Ge2P2S6 (Pc, monoclinic) | r²SCAN and r²SCAN+rVV10 (remark: signs depend on the cell's orientation) | r21^el: -0.95 pm/V | r11^el: -1.57 pm/V | r62^el: -0.85 pm/V | r33^el: -1.05 pm/V | r23^el: -0.30 pm/V | r51^el: -0.54 pm/V
cesium neodymium tetraphosphate (CsNdP4O12) (P21, monoclinic) | r²SCAN (remark: signs depend on the cell's orientation) | r43^el: -0.07 pm/V | r32^el: -0.07 pm/V | r22^el: 0.31 pm/V | r12^el: 0.03 pm/V | r63^el: 0.00 pm/V | r41^el: 0.00 pm/V
zinc-blende boron monophosphide (F-43m, cubic) | r²SCAN (remark: signs depend on the cell's orientation) | r41^el: 0.54 pm/V
Zn2GaO2N (Cmc21, orthorhombic) | r²SCAN (remark: signs depend on the cell's orientation) | r13^el: 0.60 pm/V | r33^el: -1.18 pm/V | r23^el: 0.54 pm/V | r51^el: 0.58 pm/V | r42^el: 0.52 pm/V
Cd8Te7Se (F-43m) | r²SCAN and r²SCAN+rVV10 (remark: signs depend on the cell's orientation) | r41^el: 4.75 pm/V
Ca2MgSb2 (Cmc21, orthorhombic) | r²SCAN and r²SCAN+rVV10 (remark: signs depend on the cell's orientation) | r23^el: 0.70 pm/V | r33^el: 0.30 pm/V | r51^el: -0.73 pm/V | r42^el: 0.73 pm/V | r13^el: -0.71 pm/V
Zn2TeSe (P-4m2) | r²SCAN and r²SCAN+rVV10 (remark: signs depend on the cell's orientation) | r51^el: -2.69 pm/V | r13^el: -2.68 pm/V
AuGeP (C2, monoclinic) | r²SCAN (remark: signs depend on the cell's orientation) | r32^el: 2.94 pm/V | r43^el: 2.33 pm/V | r12^el: -1.29 pm/V | r22^el: -0.49 pm/V | r61^el: -0.99 pm/V | r63^el: 0.50 pm/V
SnV4O12 (C2, monoclinic) | r²SCAN (remark: signs depend on the cell's orientation) | r22^el: 1.79 pm/V | r43^el: 0.71 pm/V | r32^el: 0.61 pm/V | r61^el: 0.76 pm/V | r63^el: -0.08 pm/V | r12^el: 0.79 pm/V
Ca2BiVO6 (Cmc21, orthorhombic) | r²SCAN (remark: signs depend on the cell's orientation) | r13^el: 0.45 pm/V | r23^el: 0.45 pm/V | r33^el: -0.88 pm/V | r42^el: 0.39 pm/V | r51^el: 0.38 pm/V
AgGaO2 (Pna21) | r²SCAN (remark: signs depend on the cell's orientation) | r33^el: 19.9 pm/V | r23^el: -1.63 pm/V | r42^el: -1.62 pm/V | r13^el: -1.27 pm/V | r51^el: -1.23 pm/V
SrLa2F8 (Cm, monoclinic) | r²SCAN (remark: signs depend on the cell's orientation) | r13^el: 0.02 pm/V | r11^el: -0.02 pm/V | r33^el: -0.10 pm/V | r21^el: 0.00 pm/V | r53^el: 0.06 pm/V | r42^el: -0.05 pm/V
TbCOB (Ca4TbO(BO3)3) (Cm, monoclinic) | r²SCAN (remark: signs depend on the cell's orientation) | r62^el: -0.76 pm/V | r42^el: -0.50 pm/V | r33^el: 0.30 pm/V | r21^el: -0.77 pm/V | r31^el: 0.42 pm/V | r11^el: 0.25 pm/V
LiBO2 (I-42d) | r²SCAN (remark: signs depend on the cell's orientation) | r63^el: -0.33 pm/V | r41^el: -0.32 pm/V
yttrium oxide nitrate hydroxide (Y4O(NO3)(OH)9) (P21, monoclinic) | r²SCAN (remark: signs depend on the cell's orientation) | r52^el: 0.13 pm/V | r63^el: 0.12 pm/V | r43^el: 0.13 pm/V | r61^el: 0.02 pm/V | r41^el: 0.13 pm/V | r12^el: 0.02 pm/V
AgAlSiSe4 (I-4) | r²SCAN and r²SCAN+rVV10 (remark: signs depend on the cell's orientation) | r41^el: -1.95 pm/V | r63^el: -1.88 pm/V | r51^el: 0.17 pm/V | r13^el: 0.17 pm/V
Ag3VSeS3 (R3m, rhombohedral) | r²SCAN and r²SCAN+rVV10 (remark: signs depend on the cell's orientation) | r33^el: 1.31 pm/V | r13^el: 0.24 pm/V | r22^el: -0.23 pm/V | r51^el: 0.25 pm/V
bromine mononitrate (NO3Br) (P212121, orthorhombic) | r²SCAN and r²SCAN+rVV10 (remark: signs depend on the cell's orientation) | r41^el: -0.29 pm/V | r52^el: -0.28 pm/V | r63^el: -0.69 pm/V
wurtzite aluminium antimonide | r²SCAN and r²SCAN+rVV10 (remark: signs depend on the cell's orientation) | r33^el: -2.74 pm/V | r13^el: 0.93 pm/V | r51^el: 0.89 pm/V
Ag2GeS3 (Cmc21, orthorhombic) | r²SCAN (remark: signs depend on the cell's orientation) | r51^el: 2.25 pm/V | r33^el: -1.75 pm/V | r13^el: 2.51 pm/V | r23^el: 2.31 pm/V | r42^el: 2.14 pm/V
Y3WO6(BO3) (P63) | r²SCAN (remark: signs depend on the cell's orientation) | r33^el: 0.27 pm/V | r13^el: -0.01 pm/V | r41^el: 0.00 pm/V | r51^el: -0.01 pm/V
Ca2In2O5 (Ima2, orthorhombic) | r²SCAN (remark: signs depend on the cell's orientation) | r33^el: -0.37 pm/V | r51^el: 0.56 pm/V | r13^el: 0.55 pm/V | r42^el: 0.07 pm/V | r23^el: 0.07 pm/V
ordered Mg0.5Hg0.5S (Pmc21, orthorhombic) | r²SCAN (remark: signs depend on the cell's orientation) | r33^el: 2.48 pm/V | r23^el: -1.36 pm/V | r51^el: -1.18 pm/V | r42^el: -1.32 pm/V | r13^el: -1.16 pm/V
ordered Mg0.25Hg0.75S (P-43m, cubic) | r²SCAN and r²SCAN+rVV10 (remark: signs depend on the cell's orientation) | r41^el: -3.55 pm/V